Calculated properties

1. chalcopyrite lithium gallium ditelluride: GGA-PBE electron effective mass m* 0.24 m_e
2. Mo2VReS8 in Pmm2: r2SCAN+D3(BJ) maximum first-shell bond length around molybdenum 2.415 Å
3. AlB3N4 in P-4m2: PBE0@PBE theoretical lowest direct bandgap 5.532 eV
4. Mo4FeCoB4 in P4/m, ε_biax = +2% in the (110) plane: revPBE net magnetization 0.20 Bohr magnetons per atom
5. L10 iron platinum, ε_biax = +1.6% in the (001) plane: GGA-PBE theoretical energy band gap 0.00 eV
6. SrAl2Se4 in Cccm: rSCAN atomic volume 27.1 A^3/atom
7. CsRbO in F-43m, ε_biax = -0.5% in the (001) plane: GGA-PBEsol mass density 4.793 g/cm³, nearest-neighbor distance averaged over all atoms 2.976 Å, shortest O nearest-neighbour distance 2.976 Å, maximum first-shell bond length around oxygen 2.976 Å, strain component in the direction normal to (001) 0.116 %
8. WMoS2Se2, ultrathin sheet: r²SCAN lowest optical phonon frequency at Γ (imaginary shown as negative) 117.5 cm-1